- InAlB4 (space group Pmma, No. 51), 2/2 superlattice: PBEsol Debye temperature from elastic constants 603.3 K
- ZnMgS2 (space group P3m1, No. 156), 1/1 superlattice: r²SCAN Debye temperature from elastic constants 352.7 K
- CuAuCs2Te2 (space group C2/m, No. 12): PET-OMat-S+D3(BJ) (machine-learned potential) Debye temperature from elastic constants 84.58 K
- Ni2BC (space group C2/m, No. 12), 2/2 superlattice: r²SCAN Debye temperature from elastic constants 544.0 K
- AlKSb (space group C2/m, No. 12): PET-OMAD-S (machine-learned potential) Debye temperature from elastic constants 173.8 K
- Pt2Mo-type Ni2V: HSE06 Debye temperature from elastic constants 490.2 K
- Mg4NiPdAl2 (space group P-6m2), 1 + 1 superlattice: EAM (force field) Debye temperature from elastic constants 276.2 K
- SnPbMg2Se2Te2 (space group P3m1), 1 + 1 superlattice: PET-OMat-S (machine-learned potential) Debye temperature from elastic constants 136.1 K
- MnPd2Si (space group Cmcm): MACE-MPA-0 (machine-learned potential) (remark: doubtful: it relaxed to a cell whose proportions differ from the given one's by over 8%) Debye temperature from elastic constants 311.2 K
- Pb2AuPdY4 (space group Pm, No. 6), 1/1 superlattice: PET-OMAD-S (machine-learned potential) Debye temperature from elastic constants 208.1 K
- SnIr2Ge (space group P-6m2, No. 187), 1/1 superlattice: PET-OMat-S (machine-learned potential) Debye temperature from elastic constants 260.9 K